DFT results

Si(001)-(2×1) with spectator H adatoms and a single Ge atom in the closest equivalent top-layer site without a direct bond to the reaction site, reaction Cl* + H* → HCl(g) (recombinative desorption) at the two atoms of one dimer (Si-Cl and Si-H), 2.36 nm² surface cell by r²SCAN+rVV10 => zero-point correction to the reaction energy (to the separated products) -0.08 eV
gas-phase dissociative ionization e⁻ + Mo(Me-amd) → Mo + Me-amd⁺ (rearranged) + 2 e⁻, Me-amd: N,N'-dimethylacetamidinato by B2GP-PLYP-D3(BJ)//ωB97X-D3(BJ) (remark: not checked against measurements) => thermochemical threshold energy at 0 K 10.99 eV
InGaZnO₄ (space group P2/m), Si_Ga–Si_Ga, Ga and Zn ordered in rows, charge +2, Ci but nearly C2h symmetry, local vibrational mode: the 7th highest of 8 by r2SCAN (remark: its lab check passed, but had no case like this) => isotope shift of the harmonic wavenumber (³⁰Si in place of ²⁸Si at both of the defect's Si) -4.1 cm-1
GaN (space group P6₃mc), wurtzite-type, compressed along [0001] with transverse and shear stresses relaxed to zero by r2SCAN => transverse strain (along [2-1-10], at 12% compressive strain) 3.4 %, transverse strain (along [2-1-10], at 12.8% compressive strain) 3.8 %, transverse strain (along [2-1-10], at 14% compressive strain) 4.3 %, transverse strain (along [2-1-10], at 16% compressive strain) 5.4 %
Al(CH₃) adsorbed on Al-terminated theta-CuAl₂(001) by optB88-vdW//rev-vdW-DF2 (remark: the same calculation in rev-vdW-DF2 missed its lab check) => formation energy (against Al(s), CH4(g) and H2(g)) 0.35 eV
gaseous HfCl2(OEt), name: dichloro(ethoxo)hafnium by ωB97M-V without VV10//ωB97X-D3(BJ) => dipole moment 3.35 D
beta-Si₃N₄, Hᵢ–Oᵢ, spin state with total moment 1 μB for defect charge -2 and 0 μB for defect charge -3, metastable form of the defect at charge -2 by HISS (remark: one charge is never the lowest (negative U); the pair isn't bound at some charges; such values missed their lab check) => relaxation energy (charge -2, from the geometry of charge -3) 1.55 eV, Huang Rhys factor (charge -2, from the geometry of charge -3) 24, effective phonon energy (charge -2, along the -2/-3 configuration coordinate) 59 meV, relaxation energy (charge -3, from the geometry of charge -2) 2.04 eV, Huang Rhys factor (charge -3, from the geometry of charge -2) 23, effective phonon energy (charge -3, along the -2/-3 configuration coordinate) 84 meV
reaction of MoOF₄ with HCOOH to form MoO(HCOO)F₃ and HF in the gas phase by CCSD(T)//ωB97X-D3(BJ) (remark: the same calculation in ωB97M-V missed its lab check on transition metals' reaction enthalpies) => reaction enthalpy at 298 K 4.9 kJ/mol
amorphous HfO₂ with 6.7 OH per 100 Å² of surface, reaction O-H* + HfCp2Cl2 → O-Hf(C5H5)Cl2* + CpH (HfCp2Cl2 = dichlorobis(cyclopentadienyl)hafnium) at a full inhibitor layer of acetylacetone (enol) (bound by Hacac + OH* → C5H7O2* + H2O; 3.3 per nm²), less one molecule per cell,, at a gas pressure of 10 Pa, in a 1.19 nm² simulation cell by transition-state theory on optB88-vdW//r²SCAN+rVV10 (remark: not checked against measurements; from a constrained structure, not a true saddle; one patch of a glass that a learned potential made; with estimated vibrations) => log10 of the net rate per site in s⁻¹, ignoring competing reactions (150 °C) -22.6, log10 of the net rate per site in s⁻¹, ignoring competing reactions (250 °C) -18.7, log10 of the net rate per site in s⁻¹, ignoring competing reactions (350 °C) -16.0
amorphous phase of In-Ga-Zn-O with 1:3:2 cation stoichiometry, In atom (bonded to 5 O at 2.00 to 2.24 Å), sample 2, generated by quenching, no defect introduced by r2SCAN (remark: such values missed their lab check, which had only other elements; a learned potential made the glass) => quadrupole coupling C_Q of ¹¹⁵In -257 MHz, field-gradient asymmetry η 0.15
interstitial-type H defect near the boundary of non-crystalline Al₂O₃ on non-crystalline InGaZn₄O₇, 1.5 Å deep in the amorphous Al₂O₃ measured from interface #2, number of bonds: 1 to O for charge +1 e, 2 to Al for charge -1 e by HSE06 (remark: one site in one model; a metastable level; this method missed its lab check) => transition level above valence band of amorphous InGaZn4O7 (0/-1) 1.51 eV, transition level below conduction band of amorphous InGaZn4O7 (0/-1) 0.96 eV, transition level above valence band of amorphous Al2O3 (0/-1) 1.53 eV, transition level below conduction band of amorphous Al2O3 (0/-1) 3.91 eV
calcium and vanadium co-doped AlN, hexagonal BN-like polymorph with planarity enforced, 8.33% and 4.17% of cation sites respectively, zero pressure, one Al₄₂Ca₄V₂N₄₈ SQS by r²SCAN+rVV10 (remark: not checked against measurements) => energy relative to the wurtzite phase 187.1 meV per formula unit
La–Ti co-doped polar o-phase HfO₂ (Pca2_1) with La on 12.5% and Ti on 6.25% of cation sites, compensated by vacancies on 3.12% of O sites, no applied stress, random alloy modelled by one Hf₂₆La₄Ti₂O₆₂ SQS, single-domain, axis convention: 1 the longest axis, 3 parallel to P on the fluorite-referenced branch by r2SCAN (remark: not checked against measurements; the polar phase is strongly distorted) => elastic constant C11 238 GPa, elastic constant C22 347 GPa, elastic constant C33 332 GPa, elastic constant C23 130 GPa, elastic constant C13 71 GPa, elastic constant C12 115 GPa
C₆H₆-covered Mo(110), surface cell area 1.75 nm² by rev-vdW-DF2 => work function (0.6 per nm²) 4.39 eV, mean Bader charge per adsorbate (0.6 per nm²) -0.87 e, work function (1.1 per nm²) 4.02 eV, mean Bader charge per adsorbate (1.1 per nm²) -0.92 e, work function (1.7 per nm²) 3.73 eV, mean Bader charge per adsorbate (1.7 per nm²) -0.98 e
amorphous phase of Hf₂Si₂O₅N₂, reaction Hf-O + H2O → Hf-OH + H-O of one molecule with one Hf-O bond, for a single 2.02 Å bond selected for its low transition-state energy, attacked Hf coordinated by 3 O and 2 N, leaving O by 3 Hf at 122° and 133° to that bond by PBE0-D3(BJ) on r²SCAN+rVV10 geometries (remark: barely checked against measurements; a learned potential made the glass; other bonds change too; probably about 0.2 eV too low, to judge by coupled cluster on molecules; the search is unsure in glasses with a metal; the attacked bond doesn't fully break) => transition-state energy (relative to the free gas and the empty glass) -0.88 eV, activation barrier (from the molecule's lowest state beside the bond) 0.80 eV
silicon–carbon bond scission by the HF₂⁻ ion in water for SiC or SiCO modeled as the cluster Si(OH)₂F-CH₂SiH₃, associative pathway, 3 additional explicit waters, etchant concentration 1 mol/L by r²SCAN-D4/SMD//B3LYP-D4 (remark: this method missed its lab check) => Gibbs energy barrier at 25 °C (largest rise from the reactants or any minimum reached first) 121.5 kJ/mol, log10 of the Eyring rate per bond in s⁻¹ (25 °C, 1 mol/L of etchant) -8.5
Ga₂O₃ (amorphous), nearest metal to an H on metal at an O vacancy holding two H (charge 0) by r2SCAN (remark: such values missed their lab check; a learned potential made the glass) => size of the quadrupole coupling C_Q of ⁷¹Ga (mean over 8 sites where that is Ga) 20.0 MHz, size of the quadrupole coupling C_Q of ⁷¹Ga (lowest of 8 sites where that is Ga) 4.6 MHz, size of the quadrupole coupling C_Q of ⁷¹Ga (highest of 8 sites where that is Ga) 40.3 MHz, scatter (1σ) of the size of the quadrupole coupling C_Q of ⁷¹Ga (over 8 sites where that is Ga) 11.3 MHz
amorphous In-Zn oxide (In:Zn = 1:1), Zn atom (bonded to 4 O at 1.97 to 2.05 Å), defect-free, quenched sample 4 by r2SCAN (remark: such values missed their lab check; a learned potential made the glass; the sign means little, as η is near 1) => quadrupole coupling C_Q of ⁶⁷Zn 12.8 MHz, field-gradient asymmetry η 0.96
Al2La (space group Fd-3m), Al vacancy by r2SCAN (remark: this method missed its lab check on diffusion in compounds) => effective formation energy (stoichiometric crystal at 300 °C) 1.38 eV
amorphous HfO2 on amorphous InGaZnO4, Zn atom (bonded to 4 O at 1.87 to 2.11 Å; 4.0 Å from the defect's centre; 1.3 Å into the amorphous HfO2 from the interface) at an O vacancy with added F (charge +1; 0.8 Å into the amorphous InGaZnO4 from the interface) in a stack by PBEsol ΔSCF on HSE06 geometries (remark: atoms' shifts narrowly missed their lab check; one small model of the interface; includes a wider rearrangement of the stack; atoms move off their sites; the band offset between the layers probably has the wrong sign) => core-level Zn 2p binding-energy shift (relative to the mean line inside the amorphous InGaZnO4 without the defect) -0.09 eV, initial-state part of the Zn 2p shift (relative to the mean line inside the amorphous InGaZnO4 without the defect) 0.00 eV, final-state (screening) part of the Zn 2p shift (relative to the mean line inside the amorphous InGaZnO4 without the defect) -0.09 eV
CoCp(CO)2 adsorbed on amorphous SiO2 with 4.1 Si-CH3 per nm², non-dissociative adsorption, θ = 0.69 nm⁻² by r²SCAN+rVV10 (remark: one small patch, and a learned potential made the glass) => deformation energy of the surface 0.07 eV, deformation energy of the adsorbate 0.01 eV, interaction energy of the deformed adsorbate and surface -0.74 eV, nonlocal dispersion term of the adsorption energy -0.56 eV
freestanding (010)-oriented Hf₀.₅Zr₀.₅O₂ thin film 6 cation layers thick, cut from the ferroelectric orthorhombic Pca2_1 phase, P ∥ c, alternating Hf/Zr planes, 2 H₂O(ads)/27 Å² on each face by r²SCAN+rVV10 (remark: not checked against measurements) => spacing between cation layers 1 and 2 (counted from the surface, mean of both faces) 2.311 Å, spacing between cation layers 2 and 3 (counted from the surface, mean of both faces) 2.694 Å, spacing between cation layers 3 and 4 (counted from the surface, mean of both faces) 2.335 Å
hydrogenated amorphous silicon carbonitride (SiCN:H) with 39% H (modelled as Si36N22C28H54), reaction Si-N + H2O → Si-OH + H-N of one molecule with one Si-N bond, at one 1.79 Å bond picked for a low product, with the attacked Si bonded to 4 N, and the leaving N to 3 Si at angles of 112° and 127° to the bond by r²SCAN+rVV10 (remark: not checked against measurements; the glass is a bond-switching model) => energy of the molecule beside the bond before it reacts (relative to the free gas and the empty glass) 1.10 eV
gas-phase dissociative ionization e⁻ + EtOH → OEt + H⁺ + 2 e⁻, parent molecule: ethanol by B2GP-PLYP-D3(BJ)//ωB97X-D3(BJ) (remark: this method's mean absolute error is over its lab check's limit; a structure keeps a stray imaginary mode) => thermochemical threshold energy at 0 K 17.89 eV
otherwise Cl-covered Ge(001)-2×1, reaction SiHCl3(g) → SiHCl2* + Cl* (dissociative adsorption) at the two atoms of one dimer (bare Ge and bare Ge), 2.56 nm² cell by r²SCAN+rVV10 (remark: not checked against measurements) => adsorption energy before reaction (negative if bound) -0.68 eV, reaction energy (from the separated reactants to the product) -1.34 eV
Zr₃Al₃C₅ (space group P6₃/mmc), r2SCAN lattice parameters and atomic positions by PBEsol + Boltzmann transport with a constant mean free path (remark: the same calculation in r2SCAN missed its lab check; so anisotropic that a polycrystal's value can lie far from the mean; numerically unsure, as it hardly conducts in one direction) => apparent carrier density from the size of the mean Hall coefficient at 295 K 1.21 ×10²² cm⁻³
the gas-phase dissociative electron attachment e⁻ + TaCl4(NHMe) → TaCl4⁻ + NHMe by ωB97M-V//ωB97X-D3(BJ) (remark: not checked against measurements; a ground state's spin is unsure) => thermochemical threshold energy at 0 K 1.44 eV
amorphous InGaZnO₄ capped with amorphous SiO₂ (model no. 2), interstitial H (charge +1; 5.0 Å into the amorphous InGaZnO4 from the interface; nearest its centre are H at 0.0 Å, O at 1.0 Å and O at 2.0 Å) in a stack by PBEsol on HSE06 geometries (remark: atoms' shifts narrowly missed their lab check; one small model of the interface; includes a wider rearrangement of the stack) => initial-state Zn 2p binding-energy shift caused by the defect (one atom 2.8 Å from the defect's centre) 0.18 eV, initial-state In 3d binding-energy shift caused by the defect (one atom 2.9 Å from the defect's centre) 0.09 eV, initial-state Zn 2p binding-energy shift caused by the defect (one atom 2.9 Å from the defect's centre) 0.02 eV, initial-state In 3d binding-energy shift caused by the defect (one atom 3.0 Å from the defect's centre) 0.18 eV, initial-state O 1s binding-energy shift caused by the defect (mean over 2 atoms 3.0 Å from the defect's centre) 0.11 eV, initial-state O 1s binding-energy shift caused by the defect (one atom 3.1 Å from the defect's centre) 0.08 eV
3C-SiC (space group F-43m), Rh on C's site by HSE06 + a hydrogenic model with r²SCAN's band mass (remark: less sure for a partly filled d or f shell) => transition level above valence band (+1/0) 2.19 eV, transition level below conduction band (+1/0) 0.04 eV
decomposition of surface-bound Ru(CH₃C(O)CHC(CH₂)O)(acac) to adsorbed ruthenium mono(acetylacetonate) and adsorbed CH₃C(O)CHC(CH₂)O on the ruthenium (101̄5) surface, acac: acetylacetonate by rev-vdW-DF2 (remark: this method missed its lab check) => activation barrier from the adsorbed reactant 1.06 eV
cleavage of the Si–Si bond in the Si cluster model SiH(SiH₃)F-SiH₃ by aqueous OH⁻, associative pathway, 3 additional explicit waters, etchant concentration 1 mol/L by LC-ωPBE-D3(BJ)/SMD//B3LYP-D4 (remark: this method missed its lab check; the change with temperature is unreliable; rough, as its top isn't a saddle) => log10 of the Eyring rate per bond in s⁻¹ (80 °C, 1 mol/L of etchant) 5.7
Ru substituting for Hf in free-standing monolayer 1T-HfS₂ by dielectric-dependent range-separated hybrid r²SCAN (remark: such values missed their lab check) => transition level above valence band (-1/-2) 2.31 eV, transition level below conduction band (-1/-2) 0.74 eV, transition level relative to the vacuum level (-1/-2) -5.18 eV